PdPtCu2O4 (space group P2/m), ε_[001] = -1%, uniaxial / r2SCAN+rVV10 / electronic DOS in a window of about ±0.2 eV centered on the Fermi energy 0.727 states/eV per atom
Pt5NiGeSi2 (space group I-4m2) / DFT (PBEsol) / ΔH_f -0.58 eV per atom